Calculated properties

## Ga2Ti2O7 (P21/c), Cd substituting for Ga, 1 in 8
SOGGA results
remark: doubtful: it includes the strain energy of another functional's geometry
substitution energy E_sub: 3.74 eV

## CrIr4Ru (Amm2)
LDA results
DOS near E_F (about ±0.4 eV): 0.854 states/eV per atom

## Co₄FePtNi₁₂ (P1̄, triclinic)
r2SCAN results
cell volume per atom: 11.0 Å³ per atom

## Nb₆MoMn (Cmmm, orthorhombic)
r2SCAN results
DOS near E_F (about ±0.4 eV): 0.864 states/eV per atom

## 1T-TiTe2 (P-3m1), Cr substituting for Ti, 1 in 9
rev-vdW-DF2 results
substitution energy E_sub: 1.78 eV

## Hf₆C₅ (R3̄m, rhombohedral), Nb_Hf (site 2 of 3), on 1 of 18 sublattice sites
SevenNet-0 (machine-learned potential) results
remark: doubtful: it relaxed to a cell whose proportions differ from the given one's by over 8%
substitution energy E_sub: 0.68 eV

## In₂GaTe₂Se (I4mm, tetragonal), (1 0 0) slab, 6.3-Å-thick slab
LDA results
work function φ: 4.79 eV

## Ti₅In₂Sb (I4/mmm, tetragonal)
r2SCAN+SOC results
remark: doubtful: it includes the strain energy of another functional's geometry
formation energy: -0.36 eV per atom

## ordered GaTe₀.₂₅Se₀.₇₅ (P2₁/m, monoclinic), Se_Ga⁰ (site 1 of 4), 32 atoms/cell
vdW-DF2 results
theoretical widest gap in the density of states around E_F: 0.449 eV
theoretical highest occupied to lowest unoccupied eigenvalue gap: 0.081 eV

## YCu₃O₄ (Pm3̄n, cubic), P_O, on 1 of 16 sublattice sites
SevenNet-l3i5 (machine-learned potential) results
substitution energy E_sub: 3.48 eV

## ordered Hg₀.₅Zn₀.₅S (Cm, monoclinic)
PBEsol results
theoretical energy band gap: 0.48 eV

## Nb₂WVS₈ (Pmm2, orthorhombic), v_Nb⁰ (site 2 of 2), 24 atoms/cell
rVV10 results
remark: doubtful: the cell, or its vacuum, may be too small for this result
DOS near E_F (about ±0.4 eV): 0.447 states/eV per atom
spin polarisation near the Fermi level: -8.05 %
total magnetic moment per cell: 1.133 Bohr magnetons

## Pb₂CdI₆ (P3̄1m, trigonal), 2D form, 1L
LDA results
electron affinity (EA): 4.08 eV

## NbO-type WN, V_W⁰, 48 atoms/cell
r2SCAN results
average outward displacement of the defect's nearest neighbors: 0.006 Å
maximum host-atom displacement: 0.083 Å

## Y₂ScCu₃ (P4/mmm, tetragonal), (1 0 1) slab, 12.7-Å-thick slab
SOGGA results
theoretical energy band gap: 0.00 eV

## La₂FeAlC (P4/mmm, tetragonal)
HSE06 results
remark: doubtful
Hill-averaged shear modulus G_H: 41.13 GPa
VRH Young's modulus: 103.4 GPa
C11: 142.7 GPa
C12: 26.26 GPa
C13: 36.82 GPa
C33: 153.6 GPa